First-principles data

Task: estimate the r²SCAN result for Ca2YHfAs4 (P2/m).
Answer: electric field gradient V_zz at Y 0.76 ×10²¹ V/m², asymmetry parameter η of the Y EFG tensor 0.82, electric field gradient V_zz at Hf -4.05 ×10²¹ V/m², asymmetry parameter η of the Hf EFG tensor 0.42, size of the Hf NMR quadrupolar coupling C_Q 330 MHz and frequency of the uppermost Hf NQR line 69.5 MHz

Task: estimate the r²SCAN result for La2Co9Al (No. 65).
Answer: electric field gradient V_zz at La 10.3 ×10²¹ V/m², asymmetry parameter η of the La EFG tensor 0.83, size of the La NMR quadrupolar coupling C_Q 51.3 MHz, frequency of the uppermost La NQR line 10.2 MHz, electric field gradient V_zz at Al -2.21 ×10²¹ V/m² and asymmetry parameter η of the Al EFG tensor 0.27

Task: estimate the r²SCAN result for MoRhP2 (No. 194).
Answer: electric field gradient V_zz at Mo -2.17 ×10²¹ V/m², asymmetry parameter η of the Mo EFG tensor 0.00, size of the Mo NMR quadrupolar coupling C_Q 1.15 MHz, frequency of the uppermost Mo NQR line 0.346 MHz, electric field gradient V_zz at Rh -1.65 ×10²¹ V/m² and asymmetry parameter η of the Rh EFG tensor 0.00

Task: estimate the r²SCAN result for Mg6Zn5Ga (No. 65).
Answer: electric field gradient V_zz at Ga 0.47 ×10²¹ V/m², asymmetry parameter η of the Ga EFG tensor 0.11, size of the Ga NMR quadrupolar coupling C_Q 1.96 MHz and frequency of the uppermost Ga NQR line 0.981 MHz

Q: What does r²SCAN give for PtCu (P-6m2)?
A: The electric field gradient V_zz at Cu is -2.64 ×10²¹ V/m², the asymmetry parameter η of the Cu EFG tensor is 0.00, the size of the Cu NMR quadrupolar coupling C_Q is 14.1 MHz and the frequency of the uppermost Cu NQR line is 7.03 MHz.

Task: estimate the r²SCAN result for X1-Ho2SiO5.
Answer: electric field gradient V_zz at Si 2.92 ×10²¹ V/m² and asymmetry parameter η of the Si EFG tensor 0.83

Q: What does r2SCAN+rVV10 give for TlAg2RhBr6 (No. 148)?
A: The electric field gradient V_zz at Br is 32.5 ×10²¹ V/m², the asymmetry parameter η of the Br EFG tensor is 0.18, the size of the Br NMR quadrupolar coupling C_Q is 243 MHz and the frequency of the uppermost Br NQR line is 122 MHz.

Q: What does r2SCAN+rVV10 give for C12H18O2S (C2)?
A: The electric field gradient V_zz at S is -19.7 ×10²¹ V/m², the asymmetry parameter η of the S EFG tensor is 0.30, the size of the S NMR quadrupolar coupling C_Q is 33.1 MHz and the frequency of the uppermost S NQR line is 16.8 MHz.

Task: estimate the r²SCAN result for Rb2Co3S4 (No. 72).
Answer: electric field gradient V_zz at Rb -2.32 ×10²¹ V/m², asymmetry parameter η of the Rb EFG tensor 0.52, size of the Rb NMR quadrupolar coupling C_Q 7.48 MHz, frequency of the uppermost Rb NQR line 3.90 MHz, electric field gradient V_zz at S -3.18 ×10²¹ V/m² and asymmetry parameter η of the S EFG tensor 0.28

Task: estimate the r²SCAN result for Sc4C2AsS (No. 187).
Answer: electric field gradient V_zz at S 2.16 ×10²¹ V/m², asymmetry parameter η of the S EFG tensor 0.00, size of the S NMR quadrupolar coupling C_Q 3.62 MHz and frequency of the uppermost S NQR line 1.81 MHz

Q: What does r2SCAN+U give for CoFe2(AsO4)2(OH)2·4H2O (P21/c)?
A: The electric field gradient V_zz at Co is 9.73 ×10²¹ V/m², the asymmetry parameter η of the Co EFG tensor is 0.44, the size of the Co NMR quadrupolar coupling C_Q is 98.8 MHz, the frequency of the uppermost Co NQR line is 20.7 MHz, the electric field gradient V_zz at Fe is 1.93 ×10²¹ V/m² and the asymmetry parameter η of the Fe EFG tensor is 0.99.

Q: What does r²SCAN give for Ca2Cu2Zn3 (No. 12)?
A: The electric field gradient V_zz at Ca is -2.43 ×10²¹ V/m², the asymmetry parameter η of the Ca EFG tensor is 0.74, the size of the Ca NMR quadrupolar coupling C_Q is 2.40 MHz, the frequency of the uppermost Ca NQR line is 0.483 MHz, the electric field gradient V_zz at Cu is 4.97 ×10²¹ V/m² and the asymmetry parameter η of the Cu EFG tensor is 0.26.

Task: estimate the r²SCAN result for Y2Mg3In (Fmmm).
Answer: electric field gradient V_zz at In 8.80 ×10²¹ V/m², asymmetry parameter η of the In EFG tensor 0.30, size of the In NMR quadrupolar coupling C_Q 164 MHz and frequency of the uppermost In NQR line 27.2 MHz

Task: estimate the r²SCAN result for Na2U2SiO8F2 (No. 141).
Answer: electric field gradient V_zz at Na -1.36 ×10²¹ V/m², asymmetry parameter η of the Na EFG tensor 0.07, size of the Na NMR quadrupolar coupling C_Q 3.42 MHz, frequency of the uppermost Na NQR line 1.71 MHz, electric field gradient V_zz at U 92.1 ×10²¹ V/m² and asymmetry parameter η of the U EFG tensor 0.26

Task: estimate the r²SCAN result for Hf2Ti (No. 62).
Answer: electric field gradient V_zz at Ti 2.39 ×10²¹ V/m², asymmetry parameter η of the Ti EFG tensor 0.30, size of the Ti NMR quadrupolar coupling C_Q 14.3 MHz and frequency of the uppermost Ti NQR line 3.03 MHz

Task: estimate the r²SCAN result for CaGeIrO5 (No. 15).
Answer: electric field gradient V_zz at Ca 5.39 ×10²¹ V/m², asymmetry parameter η of the Ca EFG tensor 0.18, size of the Ca NMR quadrupolar coupling C_Q 5.32 MHz, frequency of the uppermost Ca NQR line 1.14 MHz, electric field gradient V_zz at Ge 2.72 ×10²¹ V/m² and asymmetry parameter η of the Ge EFG tensor 0.15